First-principles data

At the rev-vdW-DF2 level, cyclo-CH2CHCHCH2CHCHCHCH adsorbed on Rh(100) (remark: this method missed its lab check on binding energies) shows an adsorption free energy in the harmonic approximation at 200 °C and 10 Pa of -2.33 eV, an adsorption free energy in the harmonic approximation at 300 °C and 10 Pa of -2.02 eV and an adsorption free energy in the harmonic approximation at 400 °C and 10 Pa of -1.73 eV.

At the r2SCAN+rVV10//rev-vdW-DF2 level, AlH(CH3)Cl surface species on a Ni2Al3(10-11) slab with aluminum termination (remark: the same calculation in rev-vdW-DF2 missed its lab check on binding energies) shows an adsorption free energy in the harmonic approximation at 200 °C and 10 Pa of -1.10 eV, an adsorption free energy in the harmonic approximation at 300 °C and 10 Pa of -0.83 eV and an adsorption free energy in the harmonic approximation at 400 °C and 10 Pa of -0.56 eV.